r2SCAN+rVV10 gives AgSn2SbSe4 [P2/m] a stiffness coefficient c46 of 13.1 GPa.